ZnVF7 (Imma) / HSE06 hybrid DFT / calculated smallest direct gap 3.44 eV
InGa2AlAs4 (I-42m) / HSE06 hybrid DFT / calculated smallest direct gap 1.41 eV
Cs2ZrO3 (caesium zirconate) (Cmcm) / HSE06 hybrid DFT / calculated smallest direct gap 5.40 eV / calculated SOC-corrected band gap 5.39 eV
Na2HfTe3 (C2/m) / HSE06 hybrid DFT / calculated smallest direct gap 1.76 eV
HgCdSi2As4 (Pc) / HSE06 hybrid DFT / calculated smallest direct gap 1.09 eV
Ba2Pb2ZnO7 (P-42_1m) / HSE06 hybrid DFT / calculated smallest direct gap 2.55 eV
Ge4Te3Se4 (P-3) / HSE06 hybrid DFT / calculated smallest direct gap 0.74 eV / calculated SOC-corrected band gap 0.66 eV
K2MgSiS4 (C2) / HSE06 hybrid DFT / calculated smallest direct gap 4.36 eV